First-principles data

Mo2C [Pbcn], Au on C's site, rich limits set by the pure elements or spontaneous vacancies, ignoring other compounds | RPBE on r2SCAN geometries (remark: not checked against measurements) | heat of solution of bulk gold at the Mo-rich limit 6.14 eV | heat of solution of bulk gold at the C-rich limit 6.69 eV
interstitial H in a non-crystalline In-Ga-Zn mixed oxide (In:Ga:Zn = 3:1:1 by moles of metal), 168-atom sample no. 5 | HSE06 (relaxed in HSE06) + transition-state theory with r2SCAN prefactors (remark: a learned potential made the glass; the activation energy is too high, to judge by measurements) | log10 of the Arrhenius prefactor of the diffusivity in cm²/s for charge +1 between 100 and 400 °C -1.1